Simulation summary

Within r2SCAN meta-GGA, a substrate-free layer, 1.06 nm thick, parallel to the (100) plane of cubic N1 Ti1 (Fm-3m, no. 225) (slab of 5 atomic layers, ordered N adlayer (5.6 atoms/nm²) on the top surface) (remark: the adsorbed layer is unstable against desorbing as molecules) is found to have a N height above the topmost atom of the film of 1.14 Å and a shortest distance from adsorbed N to N of 1.41 Å.